Computed values

gaseous TiCl2(OEt)⁻ (triplet, anion of: dichloro(ethoxo)titanium) was studied in ωB97X-D3(BJ), where its Ti Hirshfeld charge equals 0.18 e, its net charge on each Cl atom from Hirshfeld population analysis equals -0.42 e, its partial charge of the coordinated ethoxy group in the Hirshfeld scheme equals -0.34 e, its Hirshfeld ρ$_{s}$(Ti) equals 1.87, its integrated spin density on each Cl atom (Hirshfeld partitioning) equals 0.05 and its Hirshfeld ρ$_{spin}$(OEt) equals 0.03. Within ωB97X-D3(BJ), gaseous Ti(O)H⁺ (singlet, cation of: hydridooxotitanium) is found to have a Ti Hirshfeld charge of 1.28 e, an O Hirshfeld charge of -0.22 e and a H Hirshfeld charge of -0.06 e. gaseous TiF2(NH2)⁻ (singlet, anion of: amidodifluorotitanium) was studied in ωB97X-D3(BJ) (remark: a ground state's spin is unsure), where its Ti Hirshfeld charge equals 0.09 e, its net charge on each F atom from Hirshfeld population analysis equals -0.37 e and its amido ligand charge (Hirshfeld) equals -0.35 e. gaseous TiF4(SMe2) (name: (dimethyl sulfide)tetrafluorotitanium) was studied in ωB97X-D3(BJ), where its Ti Hirshfeld charge equals 0.67 e, its net charge on each F atom from Hirshfeld population analysis equals -0.23 e and its Hirshfeld charge on the dimethyl sulfide ligand equals 0.27 e.